{"compound": "NiCo5Fe2", "space_group": "I4/mmm", "method": "PBEsol+SOC", "net moment [μB/atom]": 1.68}
{"compound": "ZrRu5VN7", "space_group": "R3m", "method": "PBEsol", "net moment [μB/atom]": 0.04}
{"compound": "Co4IrTa", "space_group": "F-43m", "system": "+1.5% biaxial strain parallel to (001)", "method": "LDA", "net moment [μB/atom]": 0.65}
{"compound": "FeMn2Ca3O9", "space_group": "P3m1", "system": "at the lattice parameters of Sr3Mn2FeO9", "method": "r2SCAN", "net moment [μB/atom]": 0.27}
{"compound": "Al6MnLa", "space_group": "P4/mmm", "system": "(100)-layered antiferromagnetic order", "method": "PBEsol", "net moment [μB/atom]": 0.00}
{"compound": "Pd3MnLa2P4", "space_group": "P-4m2", "method": "LDA", "remark": "not the ground state", "net moment [μB/atom]": 0.31}
{"compound": "CoPt2Cu2", "space_group": "P-3m1", "method": "OFR2", "net moment [μB/atom]": 0.44}
{"compound": "cobalt(II) niobate", "space_group": "P42/mnm", "method": "LDA+U", "net moment [μB/atom]": 0.33}